Simulation summary

formula; symmetry; case; functional; remark; result
TiMo3Se2Te6; P3m1; neutral vacant molybdenum site (VMo) (site 3 of 3), relative to the pure elements, supercell of 36 atoms; r2SCAN+rVV10; -; E_form 3.75 eV
TaPt4Zn3; P4/mmm; -; MS-B86bl; doubtful: it includes the strain energy of another functional's geometry; formation enthalpy -0.61 eV/atom
RuIr3; P4/mmm; neutral vacant iridium site (VIr) (next to 12 Ir), supercell of 32 atoms, under iridium-rich conditions; PET-OMAD-S (machine-learned potential); -; E_form 1.79 eV
Cu3Si2; R-3m; -; DFT (r2SCAN); -; "a-axis lattice constant 2.682 Å; lattice parameter c 29.40 Å; density 6.713 g/cm^3; mean NN distance 2.469 Å; shortest interatomic distance d_min 2.458 Å"